Computed values

GGA-PBEsol predicts that a gallium monoarsenide(110) slab (thickness t = 18.4 Å) has a theoretical energy gap of 0.9 eV. In experiments on bulk GaAs (sphalerite, F-43m), the band gap is 1.42 eV (298 K).
GGA-PBE gives neutral nitrogen at an interstitial site (N<sub>i</sub>) in AlB2-type niobium diboride (niobium-rich, 24 atoms/cell) (remark: doubtful: it includes the strain energy of another functional's geometry) an E<sub>form</sub> of 5.0 eV.
GGA-PBE gives AgAuCu2In8 (P422) (remark: doubtful: it includes the strain energy of another functional's geometry) a mixing energy relative to AgCuIn<sub>4</sub> and AuCuIn<sub>4</sub> in the I422 structure of -1.165 meV per atom.
GGA-PBEsol gives a silicon substitutional on gallium (Si<sub>Ga</sub>) (next to 6 Gd and 3 Mg) in MgGdGa (P-62m) (Si doping level: 16.7%) a total spin moment per cell of 42.7 μB and a largest single-site spin moment (m<sub>max</sub>) of 6.994 μB.
PBE+D3 gives a sheet of Sn4S7Se (Cm) (2 layers) (remark: doubtful) a conduction-band effective mass of 0.39 m_0.
PET-OMAD-S (machine-learned potential) gives AlGa<sub>7</sub>P<sub>2</sub>As<sub>6</sub> (Cm) a G<sub>H</sub> of 38.11 GPa, a Young's modulus E in the Hill approximation of 96.21 GPa, a frequency of the highest optical mode at Γ in the computed cell of 399.5 cm⁻¹ and a mixing energy relative to Ga<sub>4</sub>PAs<sub>3</sub> and Al<sub>4</sub>PAs<sub>3</sub> in the Amm2 structure of 1.620 meV per atom.
GGA-PBE predicts that a ScVNO(11-20) slab (R3m) (thickness t = 6.0 Å) (remark: doubtful: it includes the strain energy of another functional's geometry) has an E<sub>surf</sub> of 2.1 J/m^2.
GGA-PBE gives Ti<sub>2</sub>TaWN<sub>2</sub> (P4mm) a density of states within about 0.2 eV of the Fermi energy of 0.780 states/eV per atom.
GGA-PBEsol gives Al<sub>4</sub>PSb<sub>2</sub>As (Pmm2) an average bond length from Sb to its 4 closest atoms of 2.625 angstrom.
GGA-PBEsol gives a phosphorus substitutional on sulfur (P<sub>S</sub>) (site 4 of 6) in Be<sub>2</sub>Zn<sub>6</sub>S<sub>6</sub>TeSe (Pm) (1/12 substitution) (remark: doubtful) a theoretical largest E<sub>g</sub> near the Fermi energy of 1.328 eV.
r²SCAN predicts that the (100) surface of SrPd2As2 (I4/mmm) (4.4 Å film) (remark: doubtful) has a density of states within about 0.2 eV of the Fermi energy of 0.399 states/eV per atom.
PET-OMAD-S (machine-learned potential) predicts that A15 triniobium aluminide (Pm-3n) has a volume per atom of 17 Å³ per atom.
GGA-PBE gives a tungsten substitutional on tantalum (W<sub>Ta</sub>) in ZrTa<sub>2</sub>C<sub>3</sub> (P-3m1) (1/8 substitution) a density of states within about 0.4 eV of the Fermi energy of 0.309 states/eV per atom.
MACE-MPA-0 (machine-learned potential) gives a Ge<sub>2</sub>N<sub>2</sub>O(110) slab (Cmc2<sub>1</sub>) (thickness t = 14.8 Å) an E<sub>surf</sub> of 1.2 J/m^2.
GGA-PBEsol gives a hexagonal yttrium(III) oxide(0001) slab (P-3m1) (thickness t = 5.9 Å) an ionization potential (IP) of 6.4 eV.
r²SCAN gives a Ba<sub>5</sub>P<sub>4</sub>(100) slab (Pnma) (thickness t = 8.3 Å) an ionization potential (IP) of 2.1 eV.
GGA-PBEsol predicts that MnCoFe<sub>4</sub>O<sub>8</sub> (F-43m) (remark: doubtful) has an enthalpy of formation of -1.3 eV/atom.
HSE gives a 2D slab of ordered InTe<sub>0.5</sub>Se<sub>0.5</sub> (R3m) (3-layer) a theoretical energy gap of 1.1 eV.
GGA-PBEsol predicts that Si substituting for Al in CuAlTe2 (I-42d) (1 in 8) has a theoretical largest E<sub>g</sub> near the Fermi energy of 0.322 eV and a theoretical energy separation between the highest filled and lowest empty states of 0.000 eV. Measurements on undoped CuAlTe2 (I-42d) find a band gap of 2.06 eV (approximate).
DFT-LDA gives In<sub>2</sub>NCl (Pmn2<sub>1</sub>) (remark: without LO-TO splitting) a maximum zone-center phonon frequency (no LO-TO splitting) of 663 cm⁻¹.
r²SCAN gives a gold substitutional on zinc (Au<sub>Zn</sub>) in rutile zinc(II) fluoride (1/8 substitution) a substitution energy E<sub>sub</sub> of 5.6 eV.
GGA-PBEsol gives an InAlPSb(11-20) slab (R3m) (thickness t = 6.4 Å) an E<sub>surf</sub> of 0.7 J/m^2.
DFT-LDA predicts that In<sub>2</sub>AlGaO<sub>6</sub> (Cm) has a volume per atom of 12 Å³ per atom.
PET-OMAD-S (machine-learned potential) gives an α-disodium disulfide(10-10) slab (thickness t = 11.0 Å) an E<sub>surf</sub> of 0.5 J/m^2.
GGA-PBEsol gives a fluorite strontium difluoride(110) slab (Fm-3m) (thickness t = 10.0 Å) an ionization potential (IP) of 6.4 eV. Experiment gives SrF2 (Fm-3m) an ionisation energy of 10.96 eV (printed as work function, Fermi energy plus half the gap).
SevenNet-0+D3(BJ) (machine-learned potential) predicts that a LiInF<sub>4</sub>(010) slab (Pbcn) (thickness t = 11.7 Å) has an E<sub>surf</sub> of 0.7 J/m^2.
DFT-LDA gives a neutral Ga vacancy in InGaO3 (R3c) (40-atom cell) a total spin moment per cell of 3 μB and a largest single-site spin moment (m<sub>max</sub>) of 0.530 μB.
PET-OMAD-S (machine-learned potential) predicts that La substituting for Sr in SrAg2AlSb (I4mm) (1 in 5) has a substitution energy E<sub>sub</sub> of -0.5 eV.
GGA-PBE predicts that an elemental silicon(111) slab (H-terminated 6.3 Å slab) has an ionization potential (IP) of 5.0 eV.
r²SCAN predicts that a NiAsSe(001) slab (P2<sub>1</sub>3) (thickness t = 8.8 Å) (remark: doubtful: it includes the strain energy of another functional's geometry) has an E<sub>surf</sub> of 0.5 J/m^2.
HSE06@PBE gives AlB<sub>3</sub>N<sub>4</sub> (P-6m2) a theoretical energy gap of 4.9 eV.
GGA-PBE gives a neutral vacancy on the indium sublattice (V<sub>In</sub>) in indium mononitride (-1.5% biaxial strain in the (0001) plane, 36-atom supercell) (remark: doubtful: the moment doesn't fit the electron count, so bands are partly filled on this k-mesh) a total spin moment per cell of 2.854 μB and a largest single-site spin moment (m<sub>max</sub>) of 0.452 μB.